We ran PBE+D3(BJ) on the tetragonal germanium dioxide (1 0 0) surface (t_film = 6.6 Å) and found that its electron affinity is 6.59 eV.
When the gamma-copper(I) bromide (1 1 0) surface (t_film = 11.9 Å) is calculated with GGA-PBEsol, the electron affinity is 4.05 eV.
We ran GGA-PBEsol on the (11-20) surface of InGaZnO4 (R3m) (8.3 Å film) and found that its electron affinity is 4.75 eV.
When the antifluorite potassium selenide (1 1 1) surface (t_film = 8.6 Å) is calculated with HSE06@PBE, the electron affinity is 1.12 eV.
When the Si₂CGe (11-20) surface (P3m1) (t_film = 3.4 Å) is calculated with GGA-PBEsol, the electron affinity is 4.29 eV.
When a two-dimensional crystal of ordered In₀.₅Ga₀.₅S (P-3m1) (3 ML) is calculated with HSE06@PBE (remark: doubtful), the electron affinity is 4.45 eV.
When the β-gallium oxide (0 0 1) surface (C2/m) (t_film = 5.6 Å) is calculated with LDA, the electron affinity is 5.52 eV. Experiment gives Ga2O3 (C2/m) an electron affinity of 4 eV (approximate).
When the ordered In₀.₈Al₀.₂P₀.₆Sb₀.₄ (11-20) surface (R3m) (t_film = 4.3 Å) is calculated with GGA-PBEsol, the electron affinity is 3.67 eV.
When a two-dimensional crystal of ordered WS₀.₂₅Se₁.₇₅ (Cm) (number of layers: 1) is calculated with LDA (remark: doubtful), the electron affinity is 3.89 eV.
We ran PBE+D3(BJ) on a two-dimensional crystal of Bi₂InSbTe₃Se₃ (Cm) (2 ML) (remark: doubtful) and found that its electron affinity is 4.73 eV.
When the (11-20) surface of lithium tin nitride Li₂SnN₂ (P-3m1) (t_film = 4.9 Å) is calculated with GGA-PBEsol, the electron affinity is 3.80 eV.
When the rutile-type rhodium dioxide (0 0 1) surface (t_film = 6.2 Å) is calculated with GGA-PBEsol, the electron affinity is 5.45 eV.